bare Rh(111) surface, surface Rh atom (bonded to 9 Rh, and to C and Si of the adsorbate; 0.2 Å above the adsorbate-free surface's top heavy atom; one of 2 alike) beside reacted SiMe3(NHSiMe3) (split into C4H13NSi2 (on Rh) and 2 × CH3 (on Rh)), surface coverage 1.01 nm⁻² by r2SCAN on r2SCAN+rVV10 geometries (remark: other products may be lower) => Bader atomic charge q(Rh) in the electronic ground state -0.32 e, net Bader charge of the core-ionized rhodium atom, core-hole charge included -0.36 e